Simulation summary

Q: What does vdW-DF3-opt1 give for Mg$_{2}$Nb$_{2}$Zr [I4/mmm]?
A: The atomic volume is 19.6 Å^3/atom.

Task: estimate the PET-OMat-S (machine-learned potential) result for InGa2P2As [I-4m2] (+3.6% biaxial strain in the (001) plane).
Answer: atomic volume 24.5 Å^3/atom

Q: What does MACE-MPA-0 (machine-learned potential) give for MgScRh [P-62m]?
A: The atomic volume is 18.5 Å^3/atom.

Q: What does HSE06 give for Sr$_{2}$Fe$_{2}$OSe$_{2}$F$_{2}$ [I4/mmm] (under 12 GPa pressure)?
A: The atomic volume is 15.3 Å^3/atom.

Task: estimate the HSE06 result for Ba$_{2}$Mg$_{3}$Ge [R-3m].
Answer: near-Fermi-level density of states (DOS, window half-width ≈ 0.2 eV) 0.536 states/eV per atom, isotropic shear modulus μ (Hill approximation) 17.38 GPa, Young's modulus E in the Hill approximation 43.38 GPa, c$_{11}$ 53.81 GPa, c$_{12}$ 20.79 GPa and c$_{13}$ 15.53 GPa

Task: estimate the SevenNet-l3i5 (machine-learned potential) result for BaLa$_{2}$ZrO$_{6}$ [R3].
Answer: compression modulus 101 GPa

Task: estimate the PET-MAD-S 1.6 (machine-learned potential) result for In$_{2}$Pb [C2/m].
Answer: isotropic shear modulus μ (Hill approximation) 4.40 GPa, Young's modulus E in the Hill approximation 12.77 GPa, Poisson's ratio (Voigt–Reuss–Hill average) 0.450, polycrystalline P-wave velocity 2.370 km s⁻¹, transverse acoustic velocity v$_{T}$ in polycrystalline form 0.714 km s⁻¹ and Debye temperature from elastic constants 79.77 K

Task: estimate the WC result for Ca2AuAs [Fm-3m].
Answer: lowest zone-center optical phonon frequency (negative if imaginary) 67.87 cm^-1

Q: What does rVV10 give for SrPb$_{2}$O$_{2}$I$_{2}$ [C2/m] (remark: without LO-TO splitting)?
A: The highest Γ-point phonon frequency is 395 cm^-1.

Q: What does HSE06 give for ScAlN$_{2}$ [P3m1] (ε$_{biax}$ = +2% in the (11-20) plane, all other strains zero)?
A: The computed energy band gap is 4.20 eV.

Q: What does r2SCAN give for MgZn$_{3}$S$_{4}$ [P3m1] (at the lattice parameters of MgCd$_{3}$S$_{4}$) (remark: without LO-TO splitting)?
A: The highest Γ-point phonon frequency is 310 cm^-1.

Task: estimate the PBEsol result for Ba$_{3}$BiO [Pm-3m] (remark: without LO-TO splitting).
Answer: highest Γ-point phonon frequency 215 cm^-1

Task: estimate the PBEsol result for Cs2CaCd2Se4 [C2/m] (-1% biaxial strain in the (010) plane).
Answer: energy relative to the unstrained structure 0.923 meV per atom and average in-plane stress (tensile positive) -0.481 GPa

Q: What does HSE06 give for Cs2AgTlCl4F2 [I4/mmm]?
A: The computed energy band gap is 1.32 eV.

Task: estimate the PBEsol result for MoBaPO6 [P312] (remark: not the ground state; without LO-TO splitting).
Answer: highest Γ-point phonon frequency 769 cm^-1

Q: What does r2SCAN+SOC give for Co$_{3}$Zn [P4/mmm]?
A: The net magnetization is 1.30 Bohr magnetons per atom.